DFT results

MnNBr (space group P-6m2), at 4 GPa; r2SCAN+rVV10 (remark: not the ground state); volume 17.0 Å³ per atom